Simulation summary

- Si on Ga's site with added H near the interface of Si3N4 on the polar faces of Al0.25Ga0.75N, 3.2 Å from interface 1 on the Al0.25Ga0.75N side, metal-face Al0.25Ga0.75N(0001) in contact with Si3N4: HSE (remark: one site in one model; not checked against measurements) binding energy (bound if positive) versus interstitial H at a depth of 5.8 Å in Al0.25Ga0.75N, Fermi energy at the CBM of Al0.25Ga0.75N 0.40 eV